Simulation summary

1. Ag2 Li2 S4 Ti1 (I-42m): PBEsol+DMFT calculated bandgap energy 1.99 eV